According to DFT-r2SCAN, a Ga atom (neighbours O at 1.87, 1.91, 1.93 and 2.31 Å; H at 1.56 Å; nearest metal Ga at 2.97 Å; 1.56 Å from the defect) at interstitial H (charge -1; as H on metal; nearest metals Ga at 1.6 Å, In at 2.5 Å, In at 2.7 Å, Ga at 3.2 Å and Ga at 3.3 Å) in non-crystalline In–Ga–Zn oxide with [In]:[Ga]:[Zn] = 3:2:1 (remark: not checked against measurements; a learned potential made the glass; usually not the lowest form at this charge; includes a lasting rearrangement of the glass; without the cell's charged background, about 0.2 eV higher per unit of positive charge; with the core hole its sign may differ) has a Ga 1s BE shift (initial state only) vs. mean Ga BE of the defect-free film of 0.00 eV and an initial-state Ga 1s core-level binding energy shift relative to the same atom in the defect-free structure of -0.35 eV.
At the DFT-r2SCAN level, a Ga atom (with a share of the trapped electrons; neighbours O at 1.90, 1.96 and 1.99 Å; nearest metal Ga at 2.49 Å; 1.62 Å from the defect) at an O vacancy (charge 0; the missing O was bonded to 3 Ga; nearest metals Ga at 1.6 Å, Ga at 1.6 Å, Ga at 3.0 Å, Ga at 3.1 Å and Ga at 3.8 Å) in amorphous Ga2O3 (remark: not checked against measurements; a learned potential made the glass; with the core hole its sign may differ) shows a Ga 1s BE shift (initial state only) vs. mean Ga BE of the defect-free film of 0.31 eV and an initial-state Ga 1s core-level binding energy shift relative to the same atom in the defect-free structure of -0.08 eV.
At the DFT-r2SCAN level, a Ga atom (bonded to 4 O; 3.72 Å from the defect) at an O vacancy (charge 0; the missing O was bonded to 2 In and 1 Zn; nearest metals Zn at 1.7 Å, In at 1.8 Å, In at 2.3 Å, Ga at 3.2 Å and Ga at 3.2 Å) in amorphous InGaZnO4 generated with a cooling rate of 270 K/ps (remark: not checked against measurements; a learned potential made the glass; with the core hole its sign may differ) shows a Ga 1s BE shift (initial state only) vs. mean Ga BE of the defect-free film of -0.14 eV and an initial-state Ga 1s core-level binding energy shift relative to the same atom in the defect-free structure of -0.05 eV.
According to DFT-r2SCAN, a Ga atom (bonded to 4 O and 1 H; to 5 O without the defect; 2.06 Å from the defect) at interstitial H (charge -1; as H on metal; nearest metals Zn at 1.5 Å, Ga at 2.1 Å, In at 3.3 Å, Zn at 3.4 Å and Ga at 3.5 Å) in non-crystalline In–Ga–Zn oxide with [In]:[Ga]:[Zn] = 1:2:1 (remark: not checked against measurements; a learned potential made the glass; usually not the lowest form at this charge; includes a lasting rearrangement of the glass; without the cell's charged background, about 0.2 eV higher per unit of positive charge; with the core hole its sign may differ) has a Ga 1s BE shift (initial state only) vs. mean Ga BE of the defect-free film of 0.04 eV and an initial-state Ga 1s core-level binding energy shift relative to the same atom in the defect-free structure of 0.34 eV.
According to DFT-r2SCAN, a Ga atom (neighbours O at 1.80, 1.83, 1.85 and 1.86 Å; nearest metal Zn at 2.76 Å) in amorphous Ga-Zn mixed oxide with a molar Ga-to-Zn ratio of 1:5 (defect-free, quenched sample 1) (remark: not checked against measurements; a learned potential made the glass) has a Ga 1s BE shift (initial state only) vs. mean Ga BE of the defect-free film of -0.32 eV.
At the DFT-r2SCAN level, a Ga atom (bonded to 4 O; 3.72 Å from the defect) at an O vacancy holding one H (charge +1; as H on metal; the missing O was bonded to 3 In and 1 Ga; nearest metals Ga at 1.8 Å, In at 2.3 Å, In at 2.4 Å, Ga at 3.2 Å and In at 3.3 Å) in amorphous In-Ga mixed oxide with a molar In-to-Ga ratio of 1:1 (remark: not checked against measurements; a learned potential made the glass; without the cell's charged background, about 0.2 eV higher per unit of positive charge; with the core hole its sign may differ) shows a Ga 1s BE shift (initial state only) vs. mean Ga BE of the defect-free film of -0.33 eV and an initial-state Ga 1s core-level binding energy shift relative to the same atom in the defect-free structure of -0.09 eV.
According to DFT-r2SCAN, a Ga atom (bonded to 4 O; 3.82 Å from the defect) at an O vacancy (charge +2; the missing O was bonded to 2 In and 2 Zn; nearest metals Zn at 2.4 Å, In at 2.4 Å, In at 2.4 Å, Zn at 2.9 Å and Zn at 3.4 Å) in non-crystalline In–Ga–Zn oxide with [In]:[Ga]:[Zn] = 1:1:4 (remark: not checked against measurements; a learned potential made the glass; without the cell's charged background, about 0.2 eV higher per unit of positive charge; with the core hole its sign may differ) has a Ga 1s BE shift (initial state only) vs. mean Ga BE of the defect-free film of -0.19 eV and an initial-state Ga 1s core-level binding energy shift relative to the same atom in the defect-free structure of 0.01 eV.
At the DFT-r2SCAN level, a Ga atom (bonded to 4 O; 3.80 Å from the defect) at interstitial H (charge +1; as a hydroxyl; nearest metals In at 2.6 Å, In at 2.6 Å, In at 2.8 Å, In at 2.9 Å and In at 3.1 Å) in amorphous In-Ga-Zn oxide (In:Ga:Zn = 3:1:1) (remark: not checked against measurements; a learned potential made the glass; without the cell's charged background, about 0.2 eV higher per unit of positive charge; with the core hole its sign may differ) shows a Ga 1s BE shift (initial state only) vs. mean Ga BE of the defect-free film of -0.22 eV and an initial-state Ga 1s core-level binding energy shift relative to the same atom in the defect-free structure of 0.01 eV.
According to DFT-r2SCAN, a Ga atom (neighbours O at 1.83, 1.93, 2.03 and 2.11 Å; H at 1.62 Å; nearest metal In at 3.10 Å; 1.62 Å from the defect) at an O vacancy holding two H (charge 0; as two H on metals; the missing O was bonded to 3 In and 1 Ga; nearest metals Ga at 1.9 Å, In at 2.2 Å, In at 2.3 Å, In at 2.5 Å and In at 3.4 Å) in amorphous In-Ga oxide (In:Ga = 2:1) (remark: not checked against measurements; a learned potential made the glass; with the core hole its sign may differ) has a Ga 1s BE shift (initial state only) vs. mean Ga BE of the defect-free film of -0.01 eV and an initial-state Ga 1s core-level binding energy shift relative to the same atom in the defect-free structure of 0.06 eV.
According to DFT-r2SCAN, a Ga atom (bonded to 5 O; 3.19 Å from the defect) at interstitial H (charge -1; as H on metal; nearest metals In at 1.7 Å, Ga at 1.9 Å, Zn at 2.9 Å, Ga at 3.0 Å and Ga at 3.2 Å) in non-crystalline In–Ga–Zn oxide with [In]:[Ga]:[Zn] = 3:1:2 (remark: not checked against measurements; a learned potential made the glass; usually not the lowest form at this charge; without the cell's charged background, about 0.2 eV higher per unit of positive charge; with the core hole its sign may differ) has a Ga 1s BE shift (initial state only) vs. mean Ga BE of the defect-free film of 0.22 eV and an initial-state Ga 1s core-level binding energy shift relative to the same atom in the defect-free structure of -0.14 eV.
According to DFT-r2SCAN, a Ga atom (with a share of the trapped electrons; neighbours O at 1.90, 1.91 and 1.98 Å; nearest metal Ga at 2.67 Å; 1.31 Å from the defect) at an O vacancy (charge 0; the missing O was bonded to 1 In and 2 Ga; nearest metals Ga at 1.3 Å, Ga at 1.7 Å, In at 2.5 Å, Ga at 3.1 Å and Ga at 3.4 Å) in amorphous In-Ga-Zn oxide (In:Ga:Zn = 1:4:1) (remark: not checked against measurements; a learned potential made the glass; with the core hole its sign may differ) has a Ga 1s BE shift (initial state only) vs. mean Ga BE of the defect-free film of 0.37 eV and an initial-state Ga 1s core-level binding energy shift relative to the same atom in the defect-free structure of 0.17 eV.
According to DFT-r2SCAN, a Ga atom (bonded to 5 O; 2.49 Å from the defect) at an O vacancy holding one H (charge +1; as H on metal; the missing O was bonded to 1 In, 1 Ga and 2 Zn; nearest metals Zn at 1.6 Å, In at 2.0 Å, Ga at 2.5 Å, Zn at 3.1 Å and Zn at 3.3 Å) in non-crystalline In–Ga–Zn oxide with [In]:[Ga]:[Zn] = 1:1:2 (remark: not checked against measurements; a learned potential made the glass; includes a lasting rearrangement of the glass; without the cell's charged background, about 0.2 eV higher per unit of positive charge; with the core hole its sign may differ) has a Ga 1s BE shift (initial state only) vs. mean Ga BE of the defect-free film of 0.23 eV and an initial-state Ga 1s core-level binding energy shift relative to the same atom in the defect-free structure of 0.60 eV.
According to DFT-r2SCAN, a Ga atom (bonded to 4 O; 3.40 Å from the defect) at interstitial H (charge -1; as H on metal; nearest metals Ga at 1.7 Å, Zn at 2.0 Å, Zn at 2.4 Å, Zn at 2.8 Å and Zn at 3.2 Å) in amorphous In-Ga-Zn oxide (In:Ga:Zn = 2:1:3) (remark: not checked against measurements; a learned potential made the glass; usually not the lowest form at this charge; without the cell's charged background, about 0.2 eV higher per unit of positive charge; with the core hole its sign may differ) has a Ga 1s BE shift (initial state only) vs. mean Ga BE of the defect-free film of 0.00 eV and an initial-state Ga 1s core-level binding energy shift relative to the same atom in the defect-free structure of -0.15 eV.
At the DFT-r2SCAN level, a Ga atom (with a share of the trapped electrons; neighbours O at 1.82, 1.91, 2.02 and 2.03 Å; nearest metal In at 2.85 Å; 1.67 Å from the defect) at an O vacancy (charge 0; the missing O was bonded to 1 In, 1 Ga and 2 Zn; nearest metals Ga at 1.7 Å, In at 1.8 Å, Zn at 1.9 Å, Zn at 2.8 Å and Zn at 2.9 Å) in amorphous In-Ga-Zn oxide (In:Ga:Zn = 5:1:6) (remark: not checked against measurements; a learned potential made the glass; with the core hole its sign may differ) shows a Ga 1s BE shift (initial state only) vs. mean Ga BE of the defect-free film of 0.19 eV and an initial-state Ga 1s core-level binding energy shift relative to the same atom in the defect-free structure of 0.39 eV.
At the DFT-r2SCAN level, a Ga atom (bonded to 5 O; 3.93 Å from the defect) at an O vacancy holding two H (charge 0; as two H on metals; the missing O was bonded to 2 In, 1 Ga and 1 Zn; nearest metals In at 1.6 Å, Ga at 1.8 Å, Zn at 2.7 Å, In at 3.3 Å and Ga at 3.8 Å) in non-crystalline In–Ga–Zn oxide with [In]:[Ga]:[Zn] = 1:3:2 (remark: not checked against measurements; a learned potential made the glass; the structure isn't a minimum in HSE06; includes a lasting rearrangement of the glass; with the core hole its sign may differ) shows a Ga 1s BE shift (initial state only) vs. mean Ga BE of the defect-free film of -0.05 eV and an initial-state Ga 1s core-level binding energy shift relative to the same atom in the defect-free structure of 0.15 eV.
At the DFT-r2SCAN level, a Ga atom (bonded to 5 O; 3.93 Å from the defect) at an O vacancy (charge +2; the missing O was bonded to 3 In and 1 Zn; nearest metals In at 2.2 Å, In at 2.2 Å, In at 2.4 Å, Zn at 2.9 Å and In at 3.6 Å) in non-crystalline In–Ga–Zn oxide with [In]:[Ga]:[Zn] = 2:1:1 (remark: not checked against measurements; a learned potential made the glass; includes a lasting rearrangement of the glass; without the cell's charged background, about 0.2 eV higher per unit of positive charge; with the core hole its sign may differ) shows a Ga 1s BE shift (initial state only) vs. mean Ga BE of the defect-free film of 0.19 eV and an initial-state Ga 1s core-level binding energy shift relative to the same atom in the defect-free structure of -0.03 eV.